DFT results

At the HSE06 (relaxed in HSE06) level, an O vacancy with one H inside, in amorphous GaSnO (cation ratio Ga:Sn = 1:1) (E_F = E_C, 6 sampled sites capable of trapping electrons) (remark: a learned potential made the glass; not checked against measurements) shows a percentage of sites with q = +1 as the lowest-energy charge state of 100 %.